Sc-doped polar orthorhombic Hf0.5Zr0.5O2 (Pca2₁) with Sc on 6.25% of cation sites and charge-compensating vacancies on 1.56% of O sites, (001) film at +3% biaxial strain, one quasi-random Hf15Zr15Sc2O63 cell; r2SCAN+rVV10; average effective coordination number of Sc: 5.8; d_mean(Sc), bond length: 2.145 Å; average effective coordination number of Hf: 6.5; d_mean(Hf), bond length: 2.143 Å; average effective coordination number of Zr: 6.4; d_mean(Zr), bond length: 2.153 Å
tetragonal (P42/nmc) ZrO2 with Sc on 6.25% of the cation sites and compensating vacancies on 1.56% of the O sites, clamped to the polar phase's (001) plane at +1% biaxial strain, in its own lowest orientation, one quasi-random Zr30Sc2O63 cell; r2SCAN+rVV10; average effective coordination number of Sc: 5.6; d_mean(Sc), bond length: 2.128 Å; average effective coordination number of Zr: 6.2; d_mean(Zr), bond length: 2.147 Å; average effective coordination number of O: 3.1; d_mean(O), bond length: 2.146 Å